| formula | symmetry | case | method | remark | result |
|---|---|---|---|---|---|
| SrHf8C2N8 | P2/c | interstitial He | DFT-r2SCAN | in a cell of 38 atoms | binding energy of an extra helium atom to the host lattice -0.20 eV; relaxation volume of one He interstitial 1.1 Å3 |
| NiP2 | Pnnm | He at an interstitial site | DFT-r2SCAN | - | binding energy of an extra helium atom to the host lattice -2.84 eV; relaxation volume of one He interstitial 6.2 Å3; change in total magnetic moment of the cell on adding one He atom 0.00 μ_B |
| TiAl3 | I4/mmm | interstitial He | DFT-r2SCAN | in a cell of 32 atoms | binding energy of an extra helium atom to the host lattice -3.53 eV; relaxation volume of one He interstitial 7.1 Å3 |
| Ni4Mg3P4 | Immm | He at an interstitial site | DFT-r2SCAN | - | binding energy of an extra helium atom to the host lattice -2.46 eV; relaxation volume of one He interstitial 7.7 Å3; change in total magnetic moment of the cell on adding one He atom 0.00 μ_B |
| Th7Ge2Si11 | Pm | interstitial He | DFT-r2SCAN | - | binding energy of an extra helium atom to the host lattice -0.95 eV; relaxation volume of one He interstitial 4.4 Å3; change in total magnetic moment of the cell on adding one He atom 0.00 μ_B |
| Rh3Ni9CaGe2As5 | Pm | He at an interstitial site | DFT-r2SCAN | in a cell of 40 atoms | binding energy of an extra helium atom to the host lattice -0.41 eV; relaxation volume of one He interstitial 2.3 Å3 |
| W2Zr5Y4C8 | C2/m | He at an interstitial site | DFT-r2SCAN | - | binding energy of an extra helium atom to the host lattice -1.50 eV; relaxation volume of one He interstitial 4.2 Å3; change in total magnetic moment of the cell on adding one He atom 0.00 μ_B |
| TaGaNaN3 | P6_3mc | He at an interstitial site | DFT-r2SCAN | - | binding energy of an extra helium atom to the host lattice -1.33 eV; relaxation volume of one He interstitial 9.2 Å3; change in total magnetic moment of the cell on adding one He atom 0.00 μ_B |
| Pb(CO3)2 | Pa-3 | interstitial He | DFT-r2SCAN | - | binding energy of an extra helium atom to the host lattice -0.07 eV; relaxation volume of one He interstitial 0.8 Å3; change in total magnetic moment of the cell on adding one He atom 0.00 μ_B |
| Ti2Al18Ga4NiMg2Na2O41 | Cm | He at an interstitial site | DFT-r2SCAN | - | binding energy of an extra helium atom to the host lattice -0.36 eV; relaxation volume of one He interstitial 0.9 Å3; change in total magnetic moment of the cell on adding one He atom 0.00 μ_B |
| Zr5Sc4C8 | P-1 | He at an interstitial site | DFT-r2SCAN | - | binding energy of an extra helium atom to the host lattice -0.53 eV; relaxation volume of one He interstitial 1.8 Å3; change in total magnetic moment of the cell on adding one He atom 0.00 μ_B |
| Hf3Sc2N6 | C2/m | He at an interstitial site | DFT-r2SCAN | - | binding energy of an extra helium atom to the host lattice -0.71 eV; relaxation volume of one He interstitial 1.9 Å3; change in total magnetic moment of the cell on adding one He atom 0.00 μ_B |
| Al7O9N | C2/m | He at an interstitial site | SCAN | in a cell of 68 atoms | binding energy of an extra helium atom to the host lattice -0.58 eV; relaxation volume of one He interstitial 1.2 Å3 |
| Zr5Mg2N8 | F222 | He at an interstitial site | DFT-r2SCAN | - | binding energy of an extra helium atom to the host lattice -0.65 eV; relaxation volume of one He interstitial 1.8 Å3; change in total magnetic moment of the cell on adding one He atom 0.00 μ_B |
| Sc6Ni15Si7 | R3m | interstitial He | DFT-r2SCAN | - | binding energy of an extra helium atom to the host lattice -1.16 eV; relaxation volume of one He interstitial 2.6 Å3; change in total magnetic moment of the cell on adding one He atom -0.58 μ_B |
| Ti2YCeLa2O10 | Pm | He at an interstitial site | DFT-r2SCAN | - | binding energy of an extra helium atom to the host lattice -0.53 eV; relaxation volume of one He interstitial 4.4 Å3 |
| Sc2Ba2O5 | Pbam | He at an interstitial site | DFT-r2SCAN | - | binding energy of an extra helium atom to the host lattice -0.43 eV; relaxation volume of one He interstitial 2.4 Å3; change in total magnetic moment of the cell on adding one He atom 0.00 μ_B |
| Sc5SeS4 | R-3m | interstitial He | DFT-r2SCAN | - | binding energy of an extra helium atom to the host lattice -2.25 eV; relaxation volume of one He interstitial 8.3 Å3; change in total magnetic moment of the cell on adding one He atom 0.00 μ_B |
| Si2ON2 | Ima2 | He at an interstitial site | DFT-r2SCAN | - | binding energy of an extra helium atom to the host lattice -0.48 eV; relaxation volume of one He interstitial 3.2 Å3; change in total magnetic moment of the cell on adding one He atom 0.00 μ_B |
| AgNpO4 | R-3m | interstitial He | DFT-r2SCAN | - | binding energy of an extra helium atom to the host lattice -0.66 eV; relaxation volume of one He interstitial 4.5 Å3; change in total magnetic moment of the cell on adding one He atom 0.00 μ_B |
| Al8IrNi8Si2 | R-3m | He at an interstitial site | DFT-PBEsol | - | binding energy of an extra helium atom to the host lattice -1.40 eV; relaxation volume of one He interstitial 3.4 Å3; change in total magnetic moment of the cell on adding one He atom 0.00 μ_B |
| 6H-perovskite Ru2InBa3O9 | - | He at an interstitial site | DFT-r2SCAN | in a cell of 30 atoms | binding energy of an extra helium atom to the host lattice -1.35 eV; relaxation volume of one He interstitial 4.8 Å3 |
| Al7O10 | C2/m | He at an interstitial site | DFT-r2SCAN | - | binding energy of an extra helium atom to the host lattice -0.19 eV; relaxation volume of one He interstitial 3.6 Å3; change in total magnetic moment of the cell on adding one He atom 0.00 μ_B |
| Zr6Mg2N9 | Cmcm | He at an interstitial site | DFT-r2SCAN | - | binding energy of an extra helium atom to the host lattice -2.57 eV; relaxation volume of one He interstitial 4.1 Å3; change in total magnetic moment of the cell on adding one He atom 0.00 μ_B |
| Cu4ScAs2 | P4_2/mnm | He at an interstitial site | DFT-r2SCAN | in a cell of 28 atoms | binding energy of an extra helium atom to the host lattice -2.19 eV; relaxation volume of one He interstitial 11.1 Å3 |
| SnZr3N | Cmcm | He at an interstitial site | DFT-r2SCAN | - | binding energy of an extra helium atom to the host lattice -2.75 eV; relaxation volume of one He interstitial 6.6 Å3; change in total magnetic moment of the cell on adding one He atom 0.00 μ_B |
| Ru7Sc4As6 | Im-3m | He at an interstitial site | DFT-r2SCAN | in a cell of 17 atoms | binding energy of an extra helium atom to the host lattice -2.40 eV; relaxation volume of one He interstitial 7.0 Å3 |
| Na2GeO3 | P3_1 | He at an interstitial site | DFT-r2SCAN | in a cell of 18 atoms | binding energy of an extra helium atom to the host lattice -0.33 eV; relaxation volume of one He interstitial 14.1 Å3 |
| V6Sc4C9 | C2/m | He at an interstitial site | DFT-r2SCAN | - | binding energy of an extra helium atom to the host lattice -2.16 eV; relaxation volume of one He interstitial 4.0 Å3; change in total magnetic moment of the cell on adding one He atom 0.00 μ_B |
| Nb2Sc3C4 | R-3m | He at an interstitial site | DFT-r2SCAN | - | binding energy of an extra helium atom to the host lattice -1.82 eV; relaxation volume of one He interstitial 5.1 Å3; change in total magnetic moment of the cell on adding one He atom 0.00 μ_B |
| LaO3 | Cmcm | He at an interstitial site | DFT-r2SCAN | - | binding energy of an extra helium atom to the host lattice -1.18 eV; relaxation volume of one He interstitial 10.6 Å3; change in total magnetic moment of the cell on adding one He atom 0.00 μ_B |
| rutile NbO2 | P42/mnm | interstitial He | DFT-r2SCAN | - | binding energy of an extra helium atom to the host lattice -1.27 eV; relaxation volume of one He interstitial 0.9 Å3; change in total magnetic moment of the cell on adding one He atom 0.00 μ_B |